First-principles data

* amorphous In-Ga-Zn oxide (In:Ga:Zn = 1:4:1), Ga atom (bonded to 5 O; to 4 O without the defect; 4.00 Å from the defect) at interstitial H (charge -1; as H on metal; nearest metals Zn at 1.7 Å, Zn at 1.7 Å, Ga at 2.6 Å, Ga at 3.1 Å and In at 3.3 Å): LAK on r2SCAN geometries (remark: such values missed their lab check; a learned potential made the glass; usually not the lowest form at this charge) ⁷¹Ga quadrupole coupling C_Q (eQV_zz/h) -12.9 MHz
* amorphous In-Ga oxide (In:Ga = 1:2), Ga atom (bonded to 4 O; 2.22 Å from the defect) at interstitial H (charge -1; as H on metal; nearest metals Ga at 1.6 Å, Ga at 2.2 Å, Ga at 2.6 Å, In at 2.8 Å and Ga at 3.1 Å): LAK on r2SCAN geometries (remark: such values missed their lab check; a learned potential made the glass; usually not the lowest form at this charge) ⁷¹Ga quadrupole coupling C_Q (eQV_zz/h) -29.2 MHz
* amorphous oxide of In and Ga in the atomic ratio 1:1, Ga atom (bonded to 5 O at 1.85 to 2.25 Å), non-defective cell, melt-quench realization 5: HSE06 on r2SCAN geometries (remark: such values missed their lab check; a learned potential made the glass) ⁷¹Ga quadrupole coupling C_Q (eQV_zz/h) -12.6 MHz
* amorphous oxide of In and Ga in the atomic ratio 1:5, Ga atom (with a share of the trapped electrons; neighbours O at 1.97, 2.00, 2.08 and 2.10 Å; nearest metal Ga at 2.52 Å; 1.55 Å from the defect) at an O vacancy with one H 2.2 Å away (charge -1; as H on metal; the missing O was bonded to 3 Ga; the metals nearest to the vacant site are Ga at 1.5 Å, Ga at 1.6 Å, Ga at 2.2 Å, In at 3.2 Å and Ga at 3.4 Å): DFT-r2SCAN (remark: such values missed their lab check; a learned potential made the glass; metals trap two of the electrons, and in HSE06 such forms are almost never as stable as charge +1) ⁷¹Ga quadrupole coupling C_Q (eQV_zz/h) -12.6 MHz, EFG tensor asymmetry 0.61
* amorphous phase of In-Ga-Zn-O with 1:2:1 cation stoichiometry, Ga atom (bonded to 4 O; 3.69 Å from the defect) at an O vacancy (charge 0; the missing O was bonded to 1 In, 1 Ga and 1 Zn; nearest metals Ga at 1.7 Å, In at 1.8 Å, Zn at 1.9 Å, Ga at 3.7 Å and In at 4.0 Å): LAK on r2SCAN geometries (remark: such values missed their lab check; a learned potential made the glass) ⁷¹Ga quadrupole coupling C_Q (eQV_zz/h) 15.3 MHz
* amorphous phase of In-Ga-Zn-O with 1:3:6 cation stoichiometry, Ga atom (bonded to 4 O; 3.58 Å from the defect) at an O vacancy holding one H (charge +1; as H on metal; the missing O was bonded to 1 Ga and 3 Zn; nearest metals Ga at 1.7 Å, Zn at 2.0 Å, Zn at 2.1 Å, Zn at 2.6 Å and Zn at 3.4 Å): LAK on r2SCAN geometries (remark: such values missed their lab check; a learned potential made the glass; the sign means little, as η is near 1) ⁷¹Ga quadrupole coupling C_Q (eQV_zz/h) 19.5 MHz
* amorphous phase of In-Ga-Zn-O with 3:2:1 cation stoichiometry, Ga atom (bonded to 4 O; 3.80 Å from the defect) at an O vacancy (charge 0; the missing O was bonded to 3 In; nearest metals In at 1.7 Å, In at 2.0 Å, In at 2.3 Å, Ga at 3.0 Å and Ga at 3.5 Å): HSE06 on r2SCAN geometries (remark: such values missed their lab check; a learned potential made the glass) ⁷¹Ga quadrupole coupling C_Q (eQV_zz/h) 15.4 MHz
* amorphous phase of In-Ga-Zn-O with 4:1:1 cation stoichiometry, Ga atom (bonded to 4 O; 2.58 Å from the defect) at interstitial H (charge +1; as a hydroxyl; nearest metals Zn at 2.4 Å, Zn at 2.5 Å, In at 2.6 Å, Ga at 2.6 Å and Ga at 2.8 Å): DFT-r2SCAN (remark: such values missed their lab check; a learned potential made the glass; the sign means little, as η is near 1) ⁷¹Ga quadrupole coupling C_Q (eQV_zz/h) 18.1 MHz, EFG tensor asymmetry 0.95
* amorphous Ga₂O₃ (a-Ga₂O₃), Ga atom (bonded to 6 O; 2.71 Å from the defect) at interstitial H (charge +1; as a hydroxyl; nearest metals Ga at 2.3 Å, Ga at 2.4 Å, Ga at 2.7 Å, Ga at 2.7 Å and Ga at 3.0 Å): LAK on r2SCAN geometries (remark: such values missed their lab check; a learned potential made the glass; the sign means little, as η is near 1) ⁷¹Ga quadrupole coupling C_Q (eQV_zz/h) 12.8 MHz
* amorphous In-Ga-Zn oxide (In:Ga:Zn = 1:3:2), Ga atom (bonded to 4 O; 3.34 Å from the defect) at an O vacancy (charge +2; the missing O was bonded to 2 In and 1 Ga; nearest metals In at 2.2 Å, Ga at 2.8 Å, In at 3.0 Å, Zn at 3.2 Å and Ga at 3.3 Å): HSE06 on r2SCAN geometries (remark: such values missed their lab check; a learned potential made the glass) ⁷¹Ga quadrupole coupling C_Q (eQV_zz/h) 14.9 MHz
* amorphous phase of In-Ga-Zn-O with 3:1:1 cation stoichiometry, Ga atom (bonded to 4 O; 3.60 Å from the defect) at an O vacancy holding one H (charge +1; as H on metal; the missing O was bonded to 2 In and 2 Zn; nearest metals Zn at 1.7 Å, Zn at 1.8 Å, In at 2.5 Å, In at 2.7 Å and Zn at 3.6 Å): LAK on r2SCAN geometries (remark: such values missed their lab check; a learned potential made the glass) ⁷¹Ga quadrupole coupling C_Q (eQV_zz/h) 11.0 MHz
* amorphous phase of In-Ga-Zn-O with 2:1:2 cation stoichiometry, Ga atom (bonded to 5 O; to 4 O without the defect; 2.77 Å from the defect) at an O vacancy holding one H (charge +1; as H on metal; the missing O was bonded to 2 Ga and 1 Zn; nearest metals Ga at 1.7 Å, Zn at 2.1 Å, Ga at 2.8 Å, Zn at 2.9 Å and In at 3.4 Å): HSE06 on r2SCAN geometries (remark: such values missed their lab check; a learned potential made the glass; includes a lasting rearrangement of the glass; the sign means little, as η is near 1) ⁷¹Ga quadrupole coupling C_Q (eQV_zz/h) -23.1 MHz